Crystal  Space group  Functional  ⟨d_NN⟩ (B site, 4-fold coordination) [Å]
In3ScB2N6  Cm  DFT-PBEsol  1.720
In2BAlN4  Cm  DFT-PBE  1.725